DFT results

Cu self-diffusion along the Σ11 (332)[1-10] symmetric tilt grain boundary in fcc Cu | DFT (PBEsol) (remark: the same calculation in r2SCAN missed its lab check) | migration activation energy of Cu monovacancies along [1-10] 0.54 eV | migration activation energy of Cu monovacancies along [11-3] 0.85 eV | diffusion barrier of the Cu self-interstitial along [1-10] 0.38 eV | diffusion barrier of the Cu self-interstitial along [11-3] 1.29 eV